First-principles data

With r²SCAN, we obtain for monoclinic K<sub>3</sub>LiIrO<sub>4</sub> (C2/c) a depth of absorption at 30.4 nm by TDDFT of 21.6 nm, a depth of absorption at 58.4 nm by TDDFT of 9.5 nm, a reflectance at 30.4 nm by TDDFT of 1.14 % and a reflectance at 58.4 nm by TDDFT of 5.4 %.
With r²SCAN, we obtain for cubic InCr<sub>4</sub>S<sub>8</sub> (F-43m) a depth of absorption at 30.4 nm by TDDFT of 82.4 nm, a depth of absorption at 58.4 nm by TDDFT of 11.9 nm, a reflectance at 30.4 nm by TDDFT of 0.14 %, a reflectance at 58.4 nm by TDDFT of 13.6 % and a depth of absorption at 30.4 nm over that at 58.4 nm of 6.9.
Calculations on rhombohedral ZnIrF<sub>6</sub> (R-3) with r²SCAN yield a depth of absorption at 30.4 nm by TDDFT of 12.7 nm, a depth of absorption at 58.4 nm by TDDFT of 9.6 nm, a reflectance at 30.4 nm by TDDFT of 1.18 % and a reflectance at 58.4 nm by TDDFT of 5.3 %.
Calculations on tetragonal Si<sub>3</sub>C (P-4m2) with r²SCAN yield a depth of absorption at 30.4 nm by TDDFT of 105.9 nm, a depth of absorption at 58.4 nm by TDDFT of 31.9 nm, a reflectance at 30.4 nm by TDDFT of 0.35 % and a reflectance at 58.4 nm by TDDFT of 11.9 %.
Calculations on monoclinic NaMg<sub>2</sub>Al<sub>6</sub>VSi<sub>6</sub>O<sub>19</sub>(BO<sub>3</sub>)<sub>3</sub>(OH)<sub>3</sub> (Cm) with r²SCAN yield a depth of absorption at 30.4 nm by TDDFT of 21.6 nm, a depth of absorption at 58.4 nm by TDDFT of 6.1 nm, a reflectance at 30.4 nm by TDDFT of 0.74 % and a reflectance at 58.4 nm by TDDFT of 16.2 %.
With r²SCAN, we obtain for rhombohedral Bi<sub>6</sub>IO<sub>12</sub> (R-3) a depth of absorption at 30.4 nm by TDDFT of 17.6 nm, a depth of absorption at 58.4 nm by TDDFT of 13.5 nm, a reflectance at 30.4 nm by TDDFT of 0.49 %, a reflectance at 58.4 nm by TDDFT of 6.5 % and a depth of absorption at 30.4 nm over that at 58.4 nm of 1.31.
Calculations on tetragonal TmRuPO (P4/nmm) with r²SCAN yield a depth of absorption at 30.4 nm by TDDFT of 9.8 nm, a depth of absorption at 58.4 nm by TDDFT of 10.7 nm, a reflectance at 30.4 nm by TDDFT of 3.4 % and a reflectance at 58.4 nm by TDDFT of 9.76 %.
With r²SCAN, we obtain for tetragonal LiCuAl<sub>2</sub>Se<sub>4</sub> (I-4) a depth of absorption at 30.4 nm by TDDFT of 125.2 nm, a depth of absorption at 58.4 nm by TDDFT of 26.5 nm, a reflectance at 30.4 nm by TDDFT of 0.16 % and a reflectance at 58.4 nm by TDDFT of 4.9 %.
Calculations on chalcopyrite cadmium silicon diphosphide with r²SCAN yield a depth of absorption at 30.4 nm by TDDFT of 40.9 nm, a depth of absorption at 58.4 nm by TDDFT of 24.7 nm, a reflectance at 30.4 nm by TDDFT of 0.18 % and a reflectance at 58.4 nm by TDDFT of 5 %.
Calculations on cubic rubidium hexachlorotechnetate (Fm-3m) with r²SCAN yield a depth of absorption at 30.4 nm by TDDFT of 54.2 nm, a depth of absorption at 58.4 nm by TDDFT of 7.9 nm, a reflectance at 30.4 nm by TDDFT of 0.42 %, a reflectance at 58.4 nm by TDDFT of 12.9 % and a depth of absorption at 30.4 nm over that at 58.4 nm of 6.9.
Calculations on orthorhombic BaNiAl<sub>4</sub> (Pmma) with r²SCAN yield a depth of absorption at 30.4 nm by TDDFT of 77.0 nm, a depth of absorption at 58.4 nm by TDDFT of 21.2 nm, a reflectance at 30.4 nm by TDDFT of 0.25 % and a reflectance at 58.4 nm by TDDFT of 2.6 %.
Calculations on orthorhombic Sr<sub>4</sub>FeIrO<sub>8</sub> (Cmmm) with r²SCAN yield a depth of absorption at 30.4 nm by TDDFT of 15.2 nm, a depth of absorption at 58.4 nm by TDDFT of 8.9 nm, a reflectance at 30.4 nm by TDDFT of 1.88 % and a reflectance at 58.4 nm by TDDFT of 6.1 %.
With r²SCAN, we obtain for SrMnS2 (Pnma) a depth of absorption at 30.4 nm by TDDFT of 48.0 nm, a depth of absorption at 58.4 nm by TDDFT of 16.7 nm, a reflectance at 30.4 nm by TDDFT of 0.51 % and a reflectance at 58.4 nm by TDDFT of 3 %.
Calculations on monoclinic Ba<sub>3</sub>MoO<sub>6</sub> (P2<sub>1</sub>/c) with r²SCAN yield a depth of absorption at 30.4 nm by TDDFT of 22.0 nm, a depth of absorption at 58.4 nm by TDDFT of 6.5 nm, a reflectance at 30.4 nm by TDDFT of 0.79 % and a reflectance at 58.4 nm by TDDFT of 10.4 %.
With r²SCAN, we obtain for Ca2FeIrO6 (P21/c) a depth of absorption at 30.4 nm by TDDFT of 11.1 nm, a depth of absorption at 58.4 nm by TDDFT of 7.8 nm, a reflectance at 30.4 nm by TDDFT of 3.26 % and a reflectance at 58.4 nm by TDDFT of 8.3 %.
Calculations on cubic Gd<sub>3</sub>MgO (Pm-3m) with r²SCAN yield a depth of absorption at 30.4 nm by TDDFT of 19.7 nm, a depth of absorption at 58.4 nm by TDDFT of 27.8 nm, a reflectance at 30.4 nm by TDDFT of 1.12 % and a reflectance at 58.4 nm by TDDFT of 0.88 %.